Computed values

ordered InTe0.5Se0.5 (P-6m2, No. 187); rev-vdW-DF2; cell volume per atom: 33.2 A^3/atom